DFT (r2SCAN) predicts that CsMgBi (Cmcm) has a volumetric mass density of 4.99 g cm⁻³, an energy above the convex hull of competing phases of 30 meV per atom and an E_coh of 2.16 eV per atom.

DFT (r2SCAN) gives Ca₂ZrO₄ (Pbam) a volume of 13.2 Å³/atom.

DFT (r2SCAN) gives Ba18Y11BiMo6O54 (P-1) a formation energy of -3.10 eV per atom.

hybrid DFT (HSE06) predicts that Sr₅Ta₆O₂₀ (P-1) has a calculated band gap of 4.29 eV.

r2SCAN+rVV10 gives K2SiTeO6 (R3) a net magnetization of 0.00 Bohr magnetons per atom.

r2SCANh gives CaMn₂O₄ (Fddd) a maximum local magnetic moment of 3.25 μ_B, a saturation magnetization of 0.00 T and an energy of the lowest non-ferromagnetic order relative to the ferromagnetic state of -64 meV per magnetic atom. In experiments on CaMn2O4 (orthorhombic, Pbcm), the ordered moment is 3.6 μB (for Mn, 4.2 K).

DFT (r2SCAN) predicts that Ba₂LaC₁₀O₃ (Pmm2) has an average surface energy of the equilibrium crystal shape of 0.60 J/m^2, a fraction of the Wulff shape covered by the predominant {hkl} family of 73 %, a flatness of the minimum-surface-energy crystal shape of 7.2, a degree of elongation of the equilibrium particle shape of 1.12, an equilibrium crystal shape (ECS) sphericity Ψ of 0.52 and a formation energy of a 5 nm nanoparticle of -0.996 eV per atom.

DFT (r2SCAN) predicts that Mg₃In₄Ga (I4/mmm) has an average formation energy E_f for a vacancy set of 0.38 eV.